Calculations on CoSi2 (Fm-3m) (Co-rich by 0.2 at.%) with RPBE + dilute-defect thermodynamics (remark: the same calculation in r2SCAN missed its lab check on diffusion in compounds; a lower path may exist) yield a total effective activation energy Q for diffusion by the Co antisite/vacancy defect pair at 300 °C, sum of formation and migration terms of 4.42 eV.